The initial uptake of triisobutylaluminium with no inhibitor on bare W(110) versus amorphous Si3N4 with 4.3 NH2 and 4.3 NH per nm² (precursor at 10 Pa) was studied in transition-state theory on r2SCAN+rVV10 (no better than guessing on published processes) (remark: this method missed its lab check on sticking probabilities; first steps on ideal surfaces, not a film's selectivity; one patch of a glass that a learned potential made; the limits are for a further step that takes 1 s or no time; the slab has a lower form; this approach missed its lab check on selectivity; uptake on Si3N4 is rough; uptake on W(110) may be too high), where its lower limit of log10 of the uptake-rate ratio W(110)/Si3N4 at 250 °C equals 0.0 and its upper bound for the uptake rate on W(110) relative to that on Si3N4, as log10, at 250 °C equals 1.4.